{"formula": "FeB4", "sg": "Pnnm", "case": "(101) surface, ending in B over B and Fe", "xc": "r²SCAN", "tensile surface stress averaged over directions [N/m]": 1.9}
{"formula": "(101̄0) BiPtTeO₆ surface", "sg": "P3̄1c, No. 163", "case": "Te (out of PtTe) termination above half a layer of O, half a layer of O, Pt (out of PtTe) and Bi₂O₄", "xc": "r²SCAN", "tensile surface stress averaged over directions [N/m]": 2.0}
{"formula": "(1 1 0) L12 Pt₃Zn surface", "case": "half a layer of Pt termination above PtZn", "xc": "r²SCAN", "tensile surface stress averaged over directions [N/m]": 2.2}
{"formula": "(0 0 1) YCuSe₂ surface", "sg": "C2/m, No. 12", "case": "Se termination above Y", "xc": "r²SCAN", "tensile surface stress averaged over directions [N/m]": 0.4}
{"formula": "(0 1 1) TaCo₂B surface", "sg": "P2₁/c, No. 14", "case": "B termination above Co", "xc": "r²SCAN", "tensile surface stress averaged over directions [N/m]": 2.5}
{"formula": "(101̄0) CsK₂ surface", "sg": "P6₃/mmc, No. 194", "case": "Cs₂K termination above 2 K", "xc": "r²SCAN", "tensile surface stress averaged over directions [N/m]": 0.0}
{"formula": "(1 0 0) CaBe2Ge2-type LaNi₂As₂ surface", "case": "LaNi₂As₂ termination above LaNi₂As₂", "xc": "r²SCAN", "tensile surface stress averaged over directions [N/m]": 2.4}
{"formula": "(0 1 1) YbCuW₂O₈ surface", "sg": "P2/c, No. 13", "case": "half a layer of O termination above CuO", "xc": "r²SCAN", "tensile surface stress averaged over directions [N/m]": -0.3}
{"formula": "AgCu3V4O12", "sg": "Im-3", "case": "(100) surface, ending in half a plane of V over 4 O", "xc": "r²SCAN", "tensile surface stress averaged over directions [N/m]": -1.9}
{"formula": "(1 1 0) NiCo₂S₄ surface", "sg": "Fd3̄m, No. 227", "case": "half a layer of S termination above half a layer of Co, half a layer of S and NiCoS₂", "xc": "r²SCAN", "tensile surface stress averaged over directions [N/m]": 0.4}
{"formula": "(1 0 0) W₁₇O₄₇ surface", "sg": "P2/m, No. 10", "case": "O termination above O, W and O", "xc": "r²SCAN", "tensile surface stress averaged over directions [N/m]": 0.8}
{"formula": "Cu6Fe2SnS8", "sg": "P-4m2", "case": "(110) surface, ending in half a plane of Cu over 2 S", "xc": "r²SCAN", "tensile surface stress averaged over directions [N/m]": -0.5}
{"formula": "(101̄1) Y₁₀IrAl₃ surface", "sg": "P6₃/mmc, No. 194", "case": "half a layer of Y termination above Y and 2 Al", "xc": "r²SCAN", "tensile surface stress averaged over directions [N/m]": 1.3}
{"formula": "(1 0 1) SrPd₂P₂ surface", "sg": "I4/mmm, No. 139", "case": "half a layer of Sr termination above Pd", "xc": "r²SCAN", "tensile surface stress averaged over directions [N/m]": 1.3}
{"formula": "(1 1 1) Al surface", "sg": "Im3̄m, No. 229", "case": "half a layer of Al termination above Al", "xc": "r²SCAN", "tensile surface stress averaged over directions [N/m]": 0.8}
{"formula": "(1 0 0) Bi₂AsS₂ surface", "sg": "C2/m, No. 12", "case": "S termination above Bi and As", "xc": "r2SCAN+rVV10", "tensile surface stress averaged over directions [N/m]": 0.9}
{"formula": "(1 0 0) SnV₄S₈ surface", "sg": "F4̄3m, No. 216", "case": "2 S termination above 2 S and 2 V", "xc": "r²SCAN", "tensile surface stress averaged over directions [N/m]": 1.2}
{"formula": "(1 0 1) PdGa₅ surface", "sg": "I4/mcm, No. 140", "case": "half a layer of Ga termination above Ga", "xc": "r²SCAN", "tensile surface stress averaged over directions [N/m]": 0.0}
{"formula": "tetragonal LaC2", "sg": "I4/mmm", "case": "(110) surface, ending in LaC2 over LaC2", "xc": "r²SCAN", "tensile surface stress averaged over directions [N/m]": 1.3}
{"formula": "TaNb5Sb2", "sg": "P-4m2", "case": "(001) surface, ending in half a plane of Nb over Nb2Sb", "xc": "r²SCAN", "tensile surface stress averaged over directions [N/m]": 2.6}
{"formula": "MgW2O6", "sg": "Pmn21", "case": "(210) surface, ending in O over O and W2O", "xc": "r2SCAN+U", "tensile surface stress averaged over directions [N/m]": -0.2}
{"formula": "(0 0 1) Ta₂NbW₃Mo₆ surface", "sg": "Immm, No. 71", "case": "TaWMo₂ termination above NbWMo₂", "xc": "r²SCAN", "tensile surface stress averaged over directions [N/m]": 3.7}
{"formula": "(1 1 2) BaAl₄ surface", "sg": "I4/mmm, No. 139", "case": "Al termination above BaAl₂", "xc": "r²SCAN", "tensile surface stress averaged over directions [N/m]": 1.3}
{"formula": "(1 1 1) L21 Ni₂CuSn surface", "case": "half a layer of Cu termination above Ni", "xc": "r²SCAN", "tensile surface stress averaged over directions [N/m]": 0.2}
{"formula": "(0001) NaHoSe₂ surface", "sg": "R3̄m, No. 166", "case": "half a layer of Na termination above Se", "xc": "r2SCAN+rVV10", "remark": "4f levels left out", "tensile surface stress averaged over directions [N/m]": -0.4}
{"formula": "(1 1 2̄) La₅Ta₂O₁₂ surface", "sg": "C2/m, No. 12", "case": "O termination above TaO₄", "xc": "r²SCAN", "tensile surface stress averaged over directions [N/m]": 1.0}
{"formula": "(1 0 1) FeTaTe₃ surface", "sg": "P2₁/m, No. 11", "case": "Te termination above Te and Ta", "xc": "r2SCAN+rVV10", "tensile surface stress averaged over directions [N/m]": 0.2}
{"formula": "(1 1 0) Fe(BF₄)₂ surface", "sg": "C2/m, No. 12", "case": "F termination above F and B", "xc": "r2SCAN+U+rVV10", "tensile surface stress averaged over directions [N/m]": 0.2}
{"formula": "(1 1 1) C15 HoPt₂ surface", "case": "half a layer of Pt termination above Ho", "xc": "r²SCAN", "tensile surface stress averaged over directions [N/m]": 1.6}
{"formula": "(1 1 0) B1 TmSb surface", "case": "half a layer of TmSb termination above TmSb", "xc": "r2SCAN+rVV10", "tensile surface stress averaged over directions [N/m]": 0.7}
{"formula": "(2 1 0) orthorhombic MoRuP surface", "case": "P termination above Mo", "xc": "r²SCAN", "tensile surface stress averaged over directions [N/m]": 2.0}
{"formula": "CaZn2N2", "sg": "P-3m1", "case": "(10-11) surface, ending in Zn over N", "xc": "r²SCAN", "tensile surface stress averaged over directions [N/m]": 2.0}